## cubic BaSi2, Mn(Si), substitution level 1/16
DFT-PBEsol results
remark: doubtful: the moment doesn't fit the electron count, so bands are partly filled on this k-mesh
cell spin magnetic moment: 4.013 μB
largest single-site spin moment (m_max): 3.322 μB

## InGa3P2As2 [#25], V(As)^{×} (next to 4 Ga), 32-atom host supercell
DFT-PBEsol results
remark: doubtful
cell spin magnetic moment: 0.406 μB
largest single-site spin moment (m_max): 0.051 μB

## CsRbK2Cl4 [#10], V(Cs)^{×}, 32-atom host supercell
DFT-PBEsol results
cell spin magnetic moment: 0.990 μB
largest single-site spin moment (m_max): 0.130 μB

## M-type GdTaO4 [#15], Al(Ta), substitution level 1/4
DFT (r2SCAN) results
cell spin magnetic moment: 26 μB
largest single-site spin moment (m_max): 6.748 μB

## Mg2PdO4 [#65], Ir(Pd), substitution level 1/4
hybrid DFT (HSE06) results
cell spin magnetic moment: 1 μB
largest single-site spin moment (m_max): 0.607 μB

## TiGeSe6 [#2], vanadium on the Ti site, substitution level 1/4
r²SCAN+D3(BJ) results
cell spin magnetic moment: 1 μB
largest single-site spin moment (m_max): 1.217 μB

## AgNCO [R-3], Cr substituting for Ag, 1 in 6
DFT-PBEsol results
cell spin magnetic moment: 5 μB
largest single-site spin moment (m_max): 3.401 μB

## RbK2SbBr6 [R3], neutral K vacancy (site 1 of 2), 40-atom cell
DFT (r2SCAN) results
cell spin magnetic moment: 1 μB
largest single-site spin moment (m_max): 0.050 μB

## Mg3Zn3S4Se2 [#156], Al(Zn) (site 2 of 3), substitution level 1/12
hybrid DFT (HSE06) results
remark: doubtful
cell spin magnetic moment: 0.000 μB
largest single-site spin moment (m_max): 0.000 μB

## Li3RuO4 [#13], V(O)^{×} (next to 4 Li and 2 Ru), 32-atom host supercell
BEEF-vdW results
cell spin magnetic moment: 0.000 μB
largest single-site spin moment (m_max): 1.875 μB

## NaUO4 [#166], V(O)^{×} (4-fold site), 24-atom host supercell
LDA+U results
cell spin magnetic moment: 2.159 μB
largest single-site spin moment (m_max): 0.255 μB

## Ga4Al2PAs5 [Pm], neutral Ga vacancy (site 2 of 4), 24-atom cell
TASK results
remark: doubtful
cell spin magnetic moment: 0.184 μB
largest single-site spin moment (m_max): 0.037 μB

## alpha-NiMoO4 [#12], N(O) (site 3 of 5), x_N = 6.25%
DFT-PBEsol results
cell spin magnetic moment: 7 μB
largest single-site spin moment (m_max): 1.500 μB

## Cd3AsCl2Br [Pm], S substituting for Cl (2-fold site), 1 in 8
DFT-PBEsol results
remark: doubtful
cell spin magnetic moment: 0.330 μB
largest single-site spin moment (m_max): 0.046 μB

## CsK2InCl6 [#146], V(In)^{×}, 40-atom host supercell
DFT-PBEsol results
cell spin magnetic moment: 3 μB
largest single-site spin moment (m_max): 0.432 μB

## FeSi2 [#64], Cu(Si) (site 1 of 2), substitution level 1/16
BEEF-vdW results
remark: doubtful: the moment doesn't fit the electron count, so bands are partly filled on this k-mesh
cell spin magnetic moment: 2.029 μB
largest single-site spin moment (m_max): 0.901 μB